First-principles data

Nb substituted at the W position in non-crystalline WN (site-averaged) was studied in RPBE on r²SCAN geometries (remark: not checked against measurements; a learned potential made the glass), where its substitution energy relative to bulk Nb and bulk W equals -1.52 eV.